Task: estimate the optB88-vdW//rev-vdW-DF2 result for the reaction Mo(NH)(OH)* → Mo(OH)* + NH* on Mo/N-terminated β-Mo2N(001) (remark: the same calculation in rev-vdW-DF2 missed its lab check).
Answer: reaction barrier measured from the adsorbed reactant 1.42 eV

Task: estimate the optB88-vdW//rev-vdW-DF2 result for SiI3CH3(a) → SiI2CH3(a) + I(a) on the Si-terminated (112) face of the tetragonal polymorph of MoSi2 (remark: the same calculation in rev-vdW-DF2 missed its lab check).
Answer: reaction barrier measured from the adsorbed reactant 0.31 eV and ETS relative to the gas-phase reactant -0.58 eV

Q: What does optB88-vdW//rev-vdW-DF2 give for Ru(10-11): cyclo[C(CHCH3)CHCH(O)CHCH]* → cyclo[C(CCH3)CHCH(O)CHCH]* + H* (remark: the same calculation in rev-vdW-DF2 missed its lab check)?
A: The reaction barrier measured from the adsorbed reactant is 0.45 eV.

Q: What does r2SCAN+rVV10//rev-vdW-DF2 give for the reaction NO* → N* + O* on N-terminated ε-TaN(10-11) (remark: the same calculation in rev-vdW-DF2 missed its lab check)?
A: The reaction barrier measured from the adsorbed reactant is 0.28 eV.